* H₂S on fluorinated bixbyite In₂O₃(111) (3.4 bridging F/nm²), coverage 0.56 per nm², intact: r²SCAN+rVV10 (remark: at best metastable, as a reacted form is lower in r2SCAN+rVV10) E_def(surface) 0.16 eV, distortion energy of the adsorbate, E_dist,ads 0.02 eV, interaction energy (E_int) of the distorted fragments, adsorbate and surface -1.06 eV, nonlocal dispersion contribution to the adsorption energy -0.18 eV, zero-point vibrational energy difference upon adsorption 0.07 eV, highest harmonic ν̃ of the adsorbate 2675 cm⁻¹